Calculated properties

Task: estimate the PBE+U result for EuAl₂Ge₂O₈ in No. 147.
Answer: volume 15.1 Å³ per atom

Task: estimate the DFT-PBE result for HfWSiPd in No. 47.
Answer: a-axis lattice constant 3.488 Å, b-axis lattice constant 4.226 Å, lattice parameter c 4.381 Å, D_calc 12.78 g/cm³, average distance from each atom to its closest neighbor 2.740 Å and minimum distance from W to its nearest neighbors 2.740 Å

Task: estimate the CHGNet 0.3.0 (machine-learned potential) result for TiN (titanium(III) nitride) in No. 194 (uniaxial ε_[112̄0] = +2%, ε⊥ = 0).
Answer: E(ε) − E(0) 3.540 meV atom⁻¹ and uniaxial stress (tension positive) 5.687 GPa

Q: What does vdW-DF-cx give for rock-salt stannous selenide in No. 225?
A: The G_VRH is 30.22 GPa, the Hill-averaged Young's modulus is 76.39 GPa, the single-crystal elastic constant C11 is 141.1 GPa, the single-crystal elastic constant C12 is 10.36 GPa, the single-crystal elastic constant C44 is 16.97 GPa and the ν_VRH is 0.264.
In the lab, SnSe (Pnma) shows a shear modulus of 9.7 GPa (ultrasonic pulse echo). In the lab, SnSe (α, Pnma) shows a Young's modulus of 39 GPa and a Poisson's ratio of 0.22.

Task: estimate the PBE+U result for Li2FeCr3O8 in Cc.
Answer: volume 10.2 Å³ per atom

Q: What does DFT-PBEsol give for Dy₃AlN in No. 221?
A: The heat of formation is -0.91 eV per atom.

Task: estimate the DFT (LDA) result for SiC (carborundum) in No. 187 (+2% axial strain in the [11̄00] direction).
Answer: E(ε) − E(0) 7.673 meV atom⁻¹ and uniaxial stress (tension positive) 9.602 GPa

Q: What does DFT (LDA) give for TiW₂NbC₄ in No. 25 (at 15 GPa)?
A: The DOS within ~0.2 eV of EF is 0.633 states/eV per atom.